When LuPb2AsS6 in P4/mmm is calculated with DFT (r2SCAN), the calculated density is 5.776 g/cm³, the average nearest-neighbour interatomic distance is 2.598 Å, the a-axis lattice constant is 4.969 Å, the c-axis length is 9.976 Å and the avg. 1NN shell distance (S site) is 2.462 Å.
When Na2MnV3O8 in R3 is calculated with DFT (PBE) (remark: not the ground state), the calculated density is 3.941 g/cm³, the average nearest-neighbour interatomic distance is 1.977 Å, the a-axis lattice constant is 5.846 Å, the c-axis length is 16.30 Å and the avg. 1NN shell distance (Na site) is 2.262 Å.
When Au1 Cl4 Lu1 in C2/m is calculated with PBE+D3(BJ), the calculated density is 5.247 g/cm³, the average nearest-neighbour interatomic distance is 2.612 Å, the a-axis lattice constant is 11.91 Å, the b-axis length is 3.881 Å, the c-axis length is 7.061 Å and the lattice parameter β (conventional cell) is 94.94 degrees.
We ran PBE+D3(BJ) on ordered MoS₁.₅Se₀.₅ in P6̄m2 and found that its calculated density is 5.692 g/cm³, its average nearest-neighbour interatomic distance is 2.432 Å, its a-axis lattice constant is 3.179 Å and its c-axis length is 24.47 Å.
We ran DFT (PBEsol) on GeSn3O8 in Cmmm and found that its calculated density is 6.708 g/cm³, its average nearest-neighbour interatomic distance is 1.974 Å, its a-axis lattice constant is 6.614 Å, its b-axis length is 6.640 Å, its c-axis length is 6.277 Å and its average nearest-neighbor distance at the 6-coordinate Sn site is 2.064 Å.
We ran DFT (PBE) on Al3 O6 Y1 in R3 and found that its calculated density is 4.467 g/cm³, its average nearest-neighbour interatomic distance is 1.920 Å, its a-axis lattice constant is 5.065 Å, its c-axis length is 13.34 Å and its average nearest-neighbor distance at the 6-coordinate Y site is 2.308 Å.
When Al1 La1 O6 Sn1 Ti1 in F4̄3m is calculated with DFT (r2SCAN), the calculated density is 6.238 g/cm³, the average nearest-neighbour interatomic distance is 2.068 Å, the a-axis lattice constant is 7.698 Å and the average nearest-neighbor distance at the 12-coordinate Sn site is 2.722 Å.
We ran DFT (PBEsol) on AuNiPdSn in P3m1 and found that its calculated density is 11.29 g/cm³, its average nearest-neighbour interatomic distance is 2.507 Å, its a-axis lattice constant is 3.989 Å, its c-axis length is 5.133 Å and its average nearest-neighbor distance at the 8-coordinate Ni site is 2.519 Å.
When Hg1 S1 in P6₃mc is calculated with DFT (PBE), the calculated density is 7.181 g/cm³, the average nearest-neighbour interatomic distance is 2.595 Å, the a-axis lattice constant is 4.237 Å, the c-axis length is 34.60 Å and the average nearest-neighbor distance at the 4-coordinate Hg site is 2.595 Å. When Hg1 S1 (trigonal, red, P3121) is measured, the density is 8.1 g/cm³ (293 K).
We ran DFT (PBE) on N1 W1 Zr1 in P3m1 and found that its calculated density is 11.34 g/cm³, its average nearest-neighbour interatomic distance is 2.177 Å, its a-axis lattice constant is 3.163 Å, its c-axis length is 4.886 Å and its average nearest-neighbor distance at the 6-coordinate N site is 2.194 Å.
When ordered Sc₀.₇₅In₀.₂₅N in R3̄m is calculated with DFT (PBEsol), the calculated density is 5.499 g/cm³, the average nearest-neighbour interatomic distance is 2.248 Å, the a-axis lattice constant is 3.207 Å, the c-axis length is 62.19 Å and the average nearest-neighbor distance at the 6-coordinate In site is 2.305 Å.
When O6 Pb1 Sn1 Sr1 Zr1 in P4/mmm is calculated with DFT (PBEsol), the calculated density is 7.211 g/cm³, the average nearest-neighbour interatomic distance is 2.211 Å, the a-axis lattice constant is 4.113 Å, the c-axis length is 16.36 Å and the average nearest-neighbor distance at the 12-coordinate Pb site is 2.924 Å.